Computed values

With r2SCAN, we obtain for Rh₄SbTe₃ (Pm) a magnetic moment of 0.00 μB per atom.
With r2SCAN, we obtain for ZnInSnSb₃ (P3m1) a magnetic moment of 0.00 μB per atom.
With r2SCAN+rVV10, we obtain for Zn₂AlO₂(AsO₄) (Cm) a magnetic moment of 0.00 μB per atom.
Calculations on Ti₃Fe₂Rh₃Sn₃ (P3m1) with PBEsol yield a magnetic moment of 0.00 μB per atom.
With r2SCAN+rVV10, we obtain for NiGaSbS₄ (Pnma) a magnetic moment of 0.00 μB per atom.
With r2SCAN, we obtain for Ta₃B (P4/mbm) a magnetic moment of 0.00 μB per atom.
With r2SCAN, we obtain for Sc₄NbB₄O₃ (P-3m1) a magnetic moment of 0.00 μB per atom.
Calculations on chalcopyrite copper aluminum disulfide (I-42d) with r2SCAN+rVV10 yield a magnetic moment of 0.00 μB per atom.
Calculations on Co₄Be₃Ga₂ (P4/mmm) with r2SCAN (remark: the magnetic order is undecided) yield a magnetic moment of 0.00 μB per atom.
Calculations on La₃Co₈Tl₂ (P-3m1) with r2SCAN (remark: the magnetic order is undecided) yield a magnetic moment of 0.85 μB per atom.
Calculations on SrSc₂TiS₆ (R-3) with r2SCAN yield a magnetic moment of 0.00 μB per atom.
Calculations on Lu₂MoO₅ (P4/m) with r2SCAN yield a magnetic moment of 0.00 μB per atom.